We ran DD-PBE0 on HSE06 geometries on a Si–vacancy defect pair (Si_Hf–V_O) in HfZrO4 (Pc, no. 7) (polar orthorhombic phase, Hf and Zr in alternate (001) planes, charge +1, spin 1/2, on the O site with 2 Hf and 2 Zr at a mean 2.19 Å, about C1 symmetry, nucleus: O with 2 Hf at 2.14 to 2.20 Å and 2 Zr at 2.15 to 2.26 Å, 2.2 Å from the atom with the most spin) (remark: this charge is never the stable one) and found that its isotropic part of the ¹⁷O hyperfine tensor is -10.7 MHz, its anisotropic ¹⁷O hyperfine coupling constant b (A∥ = a + 2b) is -3.66 MHz, its nuclear quadrupole coupling constant of ¹⁷O is -1.27 MHz and its N↑ − N↓ in the atom's Voronoi cell is 0.057 electrons.
We ran r2SCAN on r2SCAN+rVV10 geometries on the reaction Si-N + CH3OH → Si-OCH3 + H-N of one molecule with one Si-N bond in amorphous-phase Si2N2O (3 typical bonds, averaged) (remark: barely checked against measurements; a learned potential made the glass; probably about 0.2 eV too low, to judge by coupled cluster on molecules; at some sites the attacked bond doesn't fully break; at some sites it includes the molecule's move from another atom, where it may react more easily) and found that its Ea (from the molecule's lowest state next to the bond) is 1.97 eV.
When an O atom (bonded to 2 In and 1 Ga; 3.01 Å from the defect) at an O vacancy holding one H (charge -1; as H on metal; the missing O was bonded to 1 In and 2 Ga; nearest metals Ga at 1.6 Å, In at 1.7 Å, Ga at 2.1 Å, Ga at 3.2 Å and Ga at 3.8 Å) in amorphous indium-gallium oxide (1:2 In:Ga) is calculated with LAK on r2SCAN geometries (remark: such values missed their lab check; a learned potential made the glass; metals trap two of the electrons, and in HSE06 such forms are almost never as stable as charge +1), the C_Q (e²qQ/h) of ¹⁷O is 5.15 MHz.
When anatase TiO2 with 1 Y for Ti and 1 P for Ti in 16 formula units (lowest arrangement found, stress-free, space group Pm, the ideal anatase cell's axes a ≤ b) is calculated with LDA (remark: not checked against measurements; includes local shifts around the defects), the mean Ti polar displacement along the a axis is 0.000 angstrom, the average b-axis polar displacement of titanium atoms is 0.003 angstrom and the mean Ti polar displacement along the c axis is 0.004 angstrom.
When the reaction Ni(acac)2(g) + 1/2 Si2Cl6(g) + 9/2 H2(g) → NiSi(s) + 2 CH2CHCHCCH2(g) + 3 HCl(g) + 4 H2O(g) (acac: acetylacetonate) is calculated with ωB97M(2) with measured sublimation enthalpies and rev-vdW-DF2's formation energy of the solid (remark: the same calculation in ωB97M-V missed its lab check), the ΔH(298 K) of reaction is 4.66 eV.
We ran r2SCAN with HSE06 band edges on a Mo interstitial defect in Ga7AlAs8 (F-43m, no. 216) (alloy with ordered site occupancies) (remark: a lower state may be missing) and found that its ZPL for capture of a valence-band hole (initial charge state 0) is 0.78 eV.
When gaseous SbH3 (name: antimony trihydride) is calculated with binary-encounter-Bethe (BEB) theory on G0W0 levels//ωB97X-D3(BJ) (remark: this method missed its lab check), the maximum total electron-impact ionization cross section is 6.34 Å².
When the CH2C(O)CHC(C)O adsorbate on Rh(100) is calculated with rev-vdW-DF2, the q_Bader(ads) is -0.96 e, the adsorption-induced work function shift Δφ for a surface area of 1.16 nm² per adsorbate is 0.16 eV and the highest harmonic wavenumber of the adsorbate is 3084 cm-1.
We ran HSE06 on a La–Cu defect pair (La_Hf–Cu_i) in monoclinic HfO2 (P2_1/c, no. 14) (total spin moment of 0 μB in the 0 charge state and 1 μB in the -1 charge state, with a metastable structure in the 0 charge state) (remark: one charge is never the lowest (negative U); such energies were too low in their lab check) and found that its vertical electron photoionization energy of the defect in charge state -1 is 1.82 eV.
We ran optB88-vdW//rev-vdW-DF2 on the reaction Mo(CH2CHCH2)Cp(CO)2* → Mo(CH2CHCH2)(CO)2* + (Cp)* on Mo(110) precovered with 1.1 (Cp) per nm² (slab cell with a surface area of 1.75 nm²) (remark: the same calculation in rev-vdW-DF2 missed its lab check on clean surfaces' barriers; it may split as it lands; the saddle has no imaginary mode on a rigid slab; a lower path may have been missed; DFT didn't follow the whole path) and found that its ETS − EIS, with the adsorbed reactant as initial state is 1.88 eV.
When an ordered monolayer of the thiol C4H10S (R-SH → RS* + ½ H2, R = butyl) on bare Cu(110) substrate (3.72 molecules per square nanometre, with 1 in the computational cell) is calculated with r2SCAN+rVV10 on rev-vdW-DF2 geometries (remark: not checked against measurements; without the metal adatoms that real thiolates bind; a thicker slab binds a little more weakly), the SAM formation energy per molecule vs the unfunctionalized surface and gas-phase precursor (negative if exothermic) is -1.94 eV.
We ran LAK on r2SCAN geometries on an O atom (bonded to 4 Zn; 3.86 Å from the defect) at an O vacancy (charge 0; the missing O was bonded to 1 Ga and 3 Zn; nearest metals Zn at 1.5 Å, Zn at 1.6 Å, Zn at 1.6 Å, Ga at 2.6 Å and Zn at 3.2 Å) in amorphous gallium-zinc oxide (1:5 Ga:Zn) (remark: such values missed their lab check; a learned potential made the glass) and found that its C_Q (e²qQ/h) of ¹⁷O is 3.38 MHz.
We ran DD-RSH-CAM on an Ir atom occupying a Zn lattice site in ZnO and found that its FWHM at room temperature of the luminescence from hole capture by a centre of charge +1 is 0.69 eV.
When interstitial Fe in α-Al2O3 (R-3c) (net spin 3 μB at charge +1 and 2 μB at charge 0) is calculated with HISS (remark: such values missed their lab check), the vertical luminescence energy for conduction-band electron capture, initial defect charge +1 is 0.52 eV, the vertical electron photoionization energy of the defect in charge state 0 is 3.13 eV, the photon energy of vertical emission on hole capture at charge 0, if radiative is 6.32 eV and the vertical optical ionization energy, hole to the valence band, initial charge state +1 is 8.92 eV.
We ran HSE06 on r2SCAN geometries on an O atom (bonded to 2 In and 1 Ga; 3.73 Å from the defect) at interstitial H (charge -1; as H on metal; nearest metals Zn at 1.7 Å, In at 1.9 Å, In at 2.7 Å, In at 3.3 Å and Ga at 3.3 Å) in amorphous In-Ga-Zn oxide (In:Ga:Zn = 5:1:3) (remark: such values missed their lab check; a learned potential made the glass; usually not the lowest form at this charge) and found that its C_Q (e²qQ/h) of ¹⁷O is 5.56 MHz.
We ran optB86b-vdW on r2SCAN geometries on Re hopping between interstitial positions in Ti2CN (I4_1/amd, no. 141) (alloy with ordered site occupancies) (remark: not checked against measurements) and found that its migration energy along [100] is 1.15 eV, its Em (3D) is 1.39 eV and its highest saddle-point energy along the Re diffusion path relative to bulk Re is 11.07 eV.
When Co interstitial in a-GeS2 (in the -1 charge state, mean over the most stable site of each cell) is calculated with r²SCAN (remark: this method missed its lab check; a learned potential made the glass; the guest binds to a flaw of the glass in some cells), the dNN of Co is 2.27 angstrom.
We ran HSE06 on a P–P defect pair (P_Si–P_Si) in ZrSiO4 (I4_1/amd, no. 141) (lowest-energy structure taken separately for each charge) (remark: not checked against measurements) and found that its formation energy change ΔE_form of the defect in charge state 0 for a -1.5% hydrostatic change in cell volume is 61 meV, its formation energy change ΔE_form of the defect in charge state 0 for a +1.5% hydrostatic change in cell volume is -75 meV, its formation energy at -2% (001) biaxial strain relative to the unstrained crystal, q = 0 is 22 meV, its formation energy at +2% (001) biaxial strain relative to the unstrained crystal, q = 0 is -87 meV, its formation enthalpy change of the defect in charge state 0 with uniaxial loading along [100] to -1% strain, preferred orientation is 2 meV and its formation enthalpy change of the defect in charge state 0 with uniaxial loading along [100] to +1% strain, preferred orientation is -17 meV.
When the reaction IrCp(CO)* → Ir(Cp)* + CO* on Ir(100) is calculated with RPBE//rev-vdW-DF2 (remark: this method puts whole depositions too far uphill; an adsorbate's ring lies on the surface, and has nearly left its metal), the energy of reaction with all species adsorbed separately is -0.95 eV.
When Mg on B's site next to a vacancy of N in h-BN (P63/mmc) (at the measured lattice, charge -1, spin 1/2, about Cs symmetry) is calculated with PBEsol on HSE06 geometries, the total net spin on boron atoms is 0.74 electrons, the total net spin on magnesium atoms is 0.08 electrons and the total net spin on nitrogen atoms is 0.18 electrons.
We ran HSE06 on r2SCAN geometries on an O atom (bonded to 1 In, 1 Ga and 1 Zn; 3.78 Å from the defect) at an O vacancy holding two H (charge 0; as two H on metals; the missing O was bonded to 2 In and 2 Ga; nearest metals Ga at 2.2 Å, In at 2.3 Å, In at 2.4 Å, Ga at 2.5 Å and In at 3.4 Å) in amorphous In-Ga-Zn-O (In:Ga:Zn = 2:3:1) (remark: such values missed their lab check; a learned potential made the glass) and found that its C_Q (e²qQ/h) of ¹⁷O is 5.26 MHz.
We ran PBE0-D3(BJ)//ωB97X-D3(BJ) on the reactant complex of the gas-phase oxidative addition Ru(CH2CHCHCH2)(CO)2 + CH3OH → RuH(CH2CHCHCH2)(CH3O)(CO)2 (singlet) (remark: not checked against measurements) and found that its H(298 K) − ΣH(free reactants, 298 K) is -61.4 kJ mol⁻¹.
We ran ωB97X-D3(BJ) on the transition state of the gas-phase abstraction Ti(CH3CH(CH3)O)4 + CH3 → Ti(CH3CH(CH2)O)(CH3CH(CH3)O)3 + CH4 (doublet pathway) and found that its imaginary frequency magnitude is 1853 cm-1, its Hirshfeld partial charge summed over the first reactant's atoms is 0.02 e and its net spin population on the first reactant fragment is 0.51.
We ran LAK on r2SCAN geometries on an O atom (bonded to 1 In, 2 Ga and 1 Zn; 2.73 Å from the defect) at an O vacancy (charge +2; the missing O was bonded to 1 Ga and 3 Zn; nearest metals Zn at 1.7 Å, Ga at 2.3 Å, Ga at 2.6 Å, Zn at 2.8 Å and Zn at 2.8 Å) in amorphous In-Ga-Zn oxide (In:Ga:Zn = 1:3:6) (remark: such values missed their lab check; a learned potential made the glass; includes a lasting rearrangement of the glass) and found that its C_Q (e²qQ/h) of ¹⁷O is 2.07 MHz.
When the Ruddlesden–Popper (RP) compound Ba3Sn2O7 (zero-stress I4/mmm geometry, axes as in the high-symmetry RP parent cell, a ≤ b) is calculated with r2SCAN+rVV10 (remark: this method missed its lab check), the a-axis soft-mode contribution normalized to the a-axis ionic dielectric constant is 0.39 and the ratio of the soft-mode dielectric strength to the ionic permittivity along b is 0.39.
We ran r2SCAN ΔSCF on r2SCAN+rVV10 geometries on an O atom (bonded to O, and to 2 Zr of the surface) of intact adsorbed O3 on bare (-111) surface of monoclinic ZrO2 (surface coverage 0.75 nm⁻²) (remark: not checked against measurements; less sure, as electrons probably drifted into a level that the hole pulls down) and found that its O 1s core-level shift with respect to O bound to another O in gaseous O3 is -4.80 eV and its final-state contribution ΔE_final to the O 1s BE shift from O bonded to a neighboring O in gaseous O3 is -2.92 eV.
When SnO2 (P4_2/mnm, no. 136) (rutile-type, [001] shear of (010) planes, otherwise stress-free) is calculated with RPBE (remark: the same calculation in r2SCAN missed its lab check; another distortion may set in much earlier), the theoretical strength in shear τth (first local maximum of the Cauchy stress) is 17.7 GPa.
We ran HSE06 on a Zn–Co defect pair (Zn_Si–Co_i) in Si (charge 0, spin 1/2, about Cs symmetry, nucleus: Si with 4 Si at 2.34 to 2.36 Å, 4.8 Å from the atom with the most spin) (remark: the ground state is unsure; may be spin-contaminated) and found that its N↑ − N↓ in the atom's Voronoi cell is -0.038 electrons, its s-projected spin magnetization within the atom's PAW sphere is -0.002 electrons, its Np↑ − Np↓ in the atom's PAW sphere is -0.017 electrons and its d-projected spin magnetization within the atom's PAW sphere is -0.001 electrons.
We ran r2SCAN with HSE06 band edges on an Er atom occupying an Al lattice site in YAl3N4 (Cm, no. 8) (chemically ordered alloy, host site 2a with 4-fold N coordination, d_avg = 1.96 Å, μ_Er = 0 eV and μ_Al = 0 eV vs. the elements) (remark: the guest's 4f shell is frozen; not checked against measurements) and found that its ΔEf(q = 0) with the Fermi energy at the VBM is -0.41 eV, its ΔEf(q = -1) with the Fermi energy at the VBM is 3.81 eV and its defect formation energy with EF halfway between the VBM and CBM is -0.41 eV.
We ran HSE06 ΔSCF on r2SCAN+rVV10 geometries on a C atom (bonded to 3 H and N; one of 2 alike) of intact adsorbed HNMe2 on clean (110)-oriented GaAs surface (surface coverage 0.74 nm⁻²) (remark: its lab check passed, but had no case like this) and found that its C 1s BE (vs. E_vac of the adsorbate-free surface, one-point calibration to experiment) is 291.15 eV.
We ran DD-PBE0 on HSE06 geometries on a B–F defect pair (B_Si–F_i) in 4H-SiC (P6_3mc, no. 186) (4H polytype, charge -1, spin 1/2, on the quasi-cubic site of Si, about C1 symmetry, nucleus: Si with 4 C at 1.83 to 1.89 Å, 4.29 Å from the atom with the most spin) (remark: this charge is never the stable one; the isotropic part lacks core polarization) and found that its ²⁹Si isotropic hyperfine coupling constant is -29.2 MHz and its ²⁹Si anisotropic hyperfine parameter b (with A∥ = a + 2b) is -3.16 MHz.
When the gas-phase ligand exchange Mo(CH3)F5 + Al(CH3)3 → Mo(CH3)2F4 + Al(CH3)2F is calculated with r2SCAN-D4//ωB97X-D3(BJ) (remark: not checked against measurements), the ΔH of reaction at 298 K is -94.5 kJ mol⁻¹.